First-principles data

PET-MAD-S 1.6 (machine-learned potential) gives BaHBr₂ (P2/m) a bulk modulus B of 26 GPa.
MACE-MPA-0 (machine-learned potential) predicts that Hf₆Zn₄InPb (I4/mmm) has a bulk modulus B of 103 GPa.